Computed values

Bi2GaSbTe6, sheet by HSE03 => ionization potential 5.35 eV
Hf2TiS5Se, two-dimensional crystal by DFT (PBE) => ionization potential 5.94 eV
HfS3, sheet, +1.6% biaxial strain in its plane by HSE06 hybrid DFT => ionization potential 6.56 eV
ZrPtS2Se2, two-dimensional crystal, uniaxial strain of +1.5% parallel to the shortest primitive vector by MS2 (remark: doubtful) => ionization potential 6.07 eV